ferroelectric lithium metaniobate, Er-for-Li substitution / HSE06 hybrid DFT / ZPL energy for hole capture by the +1 charge state: 4.50 eV / structural relaxation energy after a defect of charge +1 captures a hole: 0.49 eV / average phonon energy ⟨ħω⟩ for hole trapping at a defect of charge +1: 58 meV / lower-bound Huang-Rhys factor for capture of a hole by the defect with charge +1: 8.4 / classical barrier for nonradiative hole capture in charge state +1: 8.24 eV / emission peak energy for radiative hole capture in charge state +1: 4.01 eV
magnesium aluminium oxide spinel, Ti-for-Mg substitution / DD-RSH-CAM (remark: this method missed its lab check on levels) / 0–0 transition energy for electron capture starting from charge state +2: 4.70 eV / lattice relaxation energy for electron capture by the +2 charge state: 1.70 eV / average phonon energy ⟨ħω⟩ for electron trapping at a defect of charge +2: 96 meV / lower bound on the HR factor for electron capture at charge +2: 17.7 / classical barrier for electron capture by multiphonon emission at a center of charge +2: 1.31 eV / peak photon energy emitted if electron capture by the +2 charge state is radiative: 2.99 eV
orthorhombic perovskite lead(II) zirconate (#55), interstitial Ru atom / HSE06 hybrid DFT (remark: a lower state may be missing; this method missed its lab check on levels) / ZPL energy for hole capture by the +1 charge state: 2.09 eV / structural relaxation energy after a defect of charge +1 captures a hole: 0.68 eV / average phonon energy ⟨ħω⟩ for hole trapping at a defect of charge +1: 50 meV / lower-bound Huang-Rhys factor for capture of a hole by the defect with charge +1: 13.7 / classical barrier for nonradiative hole capture in charge state +1: 0.73 eV / emission peak energy for radiative hole capture in charge state +1: 1.41 eV
AlGa7As8 (#216), Ir-for-Ga substitution, alloy with ordered site occupancy, 4a crystallographic site with 4 adjacent arsenic atoms, 2.46 Å away on average / DD-RSH-CAM / ZPL energy for hole capture by the -1 charge state: 0.99 eV
CuAu-ordered AlGaAs2, Re-for-Al substitution, ordered alloy / r2SCAN with HSE06 band edges / 0–0 transition energy for electron capture starting from charge state +1: 1.26 eV / lattice relaxation energy for electron capture by the +1 charge state: 0.09 eV / luminescence band width at 300 K for capture of an electron by the defect with charge +1: 0.16 eV
Zn7MgSe8 (#216), Ni-for-Mg substitution, ordered alloy / HSE06 hybrid DFT (remark: this method missed its lab check on levels) / ZPL energy for hole capture by the -1 charge state: 1.95 eV / structural relaxation energy after a defect of charge -1 captures a hole: 0.21 eV / average phonon energy ⟨ħω⟩ for hole trapping at a defect of charge -1: 24 meV / lower-bound Huang-Rhys factor for capture of a hole by the defect with charge -1: 8.8 / classical barrier for nonradiative hole capture in charge state -1: 3.59 eV / emission peak energy for radiative hole capture in charge state -1: 1.74 eV
InAlP2 (P-4m2), Fe on In's site / DD-RSH-CAM (remark: this method missed its lab check on levels) / 0–0 transition energy for electron capture starting from charge state 0: 1.53 eV / lattice relaxation energy for electron capture by the 0 charge state: 0.19 eV / average phonon energy ⟨ħω⟩ for electron trapping at a defect of charge 0: 42 meV / lower bound on the HR factor for electron capture at charge 0: 4.4 / classical barrier for electron capture by multiphonon emission at a center of charge 0: 2.43 eV / peak photon energy emitted if electron capture by the 0 charge state is radiative: 1.34 eV
Al7GaN8 (#8), Au-for-Al substitution, alloy with ordered site occupancy, 2a crystallographic site with 4 adjacent nitrogen atoms, 1.90 Å away on average / DD-RSH-CAM / ZPL energy for hole capture by the -2 charge state: 3.21 eV / structural relaxation energy after a defect of charge -2 captures a hole: 0.61 eV / average phonon energy ⟨ħω⟩ for hole trapping at a defect of charge -2: 72 meV / lower-bound Huang-Rhys factor for capture of a hole by the defect with charge -2: 8.4 / classical barrier for nonradiative hole capture in charge state -2: 2.79 eV / emission peak energy for radiative hole capture in charge state -2: 2.60 eV
cubic ceric oxide, interstitial Pd atom / DD-RSH-CAM (remark: a lower state may be missing; this method missed its lab check on levels) / ZPL energy for hole capture by the +1 charge state: 2.61 eV / structural relaxation energy after a defect of charge +1 captures a hole: 1.51 eV / average phonon energy ⟨ħω⟩ for hole trapping at a defect of charge +1: 46 meV / lower-bound Huang-Rhys factor for capture of a hole by the defect with charge +1: 33.2 / classical barrier for nonradiative hole capture in charge state +1: 0.20 eV / emission peak energy for radiative hole capture in charge state +1: 1.09 eV
Al4Sb3As (P-43m), interstitial Zn, an ordered alloy / DD-RSH-CAM (remark: a lower state may be missing; this method missed its lab check on levels) / ZPL energy for hole capture by the 0 charge state: 0.81 eV / structural relaxation energy after a defect of charge 0 captures a hole: 0.05 eV / emission peak energy for radiative hole capture in charge state 0: 0.76 eV / PL FWHM (300 K, hole capture, initial charge 0): 0.12 eV
zircon-type hafnium(IV) silicate, N-for-O substitution / DD-RSH-CAM (remark: this method missed its lab check on levels) / 0–0 transition energy for electron capture starting from charge state 0: 5.09 eV / lattice relaxation energy for electron capture by the 0 charge state: 1.36 eV / average phonon energy ⟨ħω⟩ for electron trapping at a defect of charge 0: 72 meV / lower bound on the HR factor for electron capture at charge 0: 18.9 / classical barrier for electron capture by multiphonon emission at a center of charge 0: 2.54 eV / peak photon energy emitted if electron capture by the 0 charge state is radiative: 3.72 eV